DFT results

r2SCAN+rVV10 gives a surface Si atom (bonded to 3 Si, and to Pt of the adsorbate; 0.2 Å below the adsorbate-free surface's top heavy atom) beside intact adsorbed Pt(MeCp)Me3 on bare Si(100) in the p(2×2) buckled-dimer reconstruction (adsorbate coverage of 0.85 per nm²) (remark: partly dissociated, with a bond stretched by over 18%; at best metastable, as a reacted form is lower) a shortest bond length Si-Si of 2.36 Å, a longest bond length Si-Si of 2.42 Å and a bond length Si-Pt (to the adsorbate) of 2.45 Å.